Calculated properties

- isolated molybdenum adatom on the (0001) surface of ruthenium subjected to 3% tensile biaxial strain: DFT-PBEsol (remark: not checked against measurements) hopping diffusion barrier in the easiest direction 0.536 eV
- Si(111), with one H on each top Si atom, recoil ejection of Si from the surface, kick along the outward normal to the Si atom, which has 4 Si-Si bonds to the surface and lies 2.26 Å below the highest atom, 1.15 nm² cell at 0 K, one trajectory after a recoil of 13.28 eV: r²SCAN molecular dynamics magnetic moment within the Si's atomic spheres (at 49.03 fs) 0.01 μB, magnetic moment within the Si's atomic spheres (at 60.52 fs) 0.43 μB, magnetic moment within the Si's atomic spheres (at 75.92 fs) 0.51 μB, magnetic moment within the Si's atomic spheres (at 93.03 fs) 0.51 μB, magnetic moment within the Si's atomic spheres (at 115.03 fs) 0.56 μB
- fluorinated (111)-oriented slab of bixbyite In2O3 with 3.4 × 10¹⁴ fluorine atoms per cm², reaction In* + 3 F* + 3 Si(CH3)3(OCH3)(g) → In vacancy + In(OCH3)3(g) + 3 SiF(CH3)3(g) at a top In atom (originally bonded to 3 O and 3 F), surface unit cell of 1.78 nm²: ωB97M-V//r²SCAN+rVV10 (remark: r2SCAN+rVV10 missed its lab check on which materials etch) overall reaction energy per atom removed 6.21 eV
- one Cr atom on free-standing monolayer InSe with one Se vacancy in the upper face: RPBE on r²SCAN+rVV10 geometries (remark: not checked against measurements; a trap on the path costs more to leave; from below, a trap on the path costs more to leave) barrier to pass through the sheet from where it lands (from above) 0.82 eV, barrier to pass through the sheet from where it lands (from below) 0.53 eV
- the gas-phase dissociative electron attachment e⁻ + C2F5Cl → CF2Cl + CF3⁻, parent molecule: chloropentafluoroethane: CCSD(T)//ωB97X-D3(BJ) (remark: not checked against measurements) thermochemical threshold energy at 0 K 2.25 eV
- gaseous Co(acac)(C2H4)2, acac: acetylacetonato: PBE0-D3(BJ) (remark: a ground state's spin is unsure) energy of the singlet relative to the triplet 48.8 kJ/mol
- melt-quenched amorphous InGaZnO4 (quench rate 270 K/ps), O atom (bonded to 2 In and 1 Zn; 3.00 Å from the defect) at interstitial H (charge -1; as H on metal; nearest metals In at 1.7 Å, Zn at 3.0 Å, Ga at 3.2 Å, Zn at 3.4 Å and Zn at 3.5 Å): DFT-r2SCAN (remark: such values missed their lab check; a learned potential made the glass; usually not the lowest form at this charge) quadrupole coupling C_Q of ¹⁷O 5.95 MHz, field-gradient asymmetry η 0.16
- gaseous GeH3(SH)⁻, doublet, anion of: (sulfanyl)germane: ωB97X-D3(BJ) (remark: the ion is at best metastable) Hirshfeld charge on the Ge atom -0.10 e, least positive Hirshfeld charge on one lone H on the central Ge -0.16 e, most positive Hirshfeld charge on one lone H on the central Ge -0.13 e, Hirshfeld charge on the sulfanyl ligand -0.48 e, Hirshfeld spin population on the Ge atom 0.51, lowest Hirshfeld spin population on one lone H on the central Ge 0.03
- F_i in a-In-Ga-Zn-O (In:Ga:Zn = 4:2:3), fluoride site at q = -1, bond lengths F–Ga 2.14 Å and F–In 2.16 Å, EF at the CBM, referenced to ½F2: DFT-HSE06 (remark: a learned potential made the glass; not checked against measurements; one site in one model) formation energy (charge -1) -3.48 eV
- Te-site substitutional CH in a single layer of GaTe in vacuum: r²SCAN+rVV10 (remark: a lower bound, as the guest's own compounds aren't counted; not checked against measurements) formation energy when neutral (Ga-rich, with C from graphite and H from H2 gas) 1.72 eV, formation energy when neutral (Te-rich, with C from graphite and H from H2 gas) 2.43 eV
- the gas-phase dissociation CH3CF2CH3⁺ → CH3CF2CH2 + H⁺, parent molecule: 2,2-difluoropropane: ωB97M-V//ωB97X-D3(BJ) (remark: not checked against measurements) dissociation energy at 0 K 6.82 eV
- adsorbate-free CoSi2(111) cut to expose an intact Si-Co-Si sandwich layer, Si atom (in C2H6ClSi; bonded to 2 C and Cl, and to Co of the surface) of reacted SiMe2Cl2 (split into C2H6ClSi (on Co) and Cl (on Co and Si)), surface coverage 0.91 nm⁻²: PBEsol ΔSCF on r²SCAN+rVV10 geometries (remark: not checked against measurements; other products may be lower) core-level Si 2p3/2 binding-energy shift (relative to Si bonded to 2 C and 2 Cl in gaseous SiMe2Cl2, after adding the adsorbate-free surface's work function) -2.75 eV
- F⁻-induced cleavage of the Si–O bond in a Si(OH)3-OGe(OH)3 cluster representing the oxide of SiGe in water, 3 additional explicit H₂O, etchant at 1 mol L⁻¹, associative reaction path: ωB97M-V/SMD//B3LYP-D4 (remark: this method missed its lab check; the change with temperature is unreliable) Gibbs energy barrier at 80 °C (largest rise from the reactants or any minimum reached first) 64.1 kJ/mol, log10 of the Eyring rate per bond in s⁻¹ (80 °C, 1 mol/L of etchant) 3.4
- the reaction Mo(CH3C(CH2)(CH3)N)((CH3)3CN)* → Mo((CH3)3CN)* + CH3C(CH2)(CH3)N* on Mo/N-terminated β-Mo2N(001): optB88-vdW//rev-vdW-DF2 (remark: the same calculation in rev-vdW-DF2 missed its lab check; the program warned about an electronic state) activation barrier from the adsorbed reactant 1.55 eV
- the gas-phase dissociative ionization e⁻ + WOF4 → WF4⁺ + O + 2 e⁻: B2GP-PLYP-D3(BJ)//ωB97X-D3(BJ) (remark: not checked against measurements) thermochemical threshold energy at 0 K 16.29 eV
- Ir [Fm-3m, cubic], Ti_Ir-C_i pair, supercell with 108 lattice sites: RPBE on rescaled r²SCAN geometries (remark: not checked against measurements; the interaction reaches far, so further shells and periodic images may matter; only an order of magnitude, with no vibrational entropy) log10 of the equilibrium pairing constant (the pairs' concentration over the product of the lone atoms', all per host atom, in dilute solution at 100 °C) 4.5, log10 of the equilibrium pairing constant (the pairs' concentration over the product of the lone atoms', all per host atom, in dilute solution at 400 °C) 3.0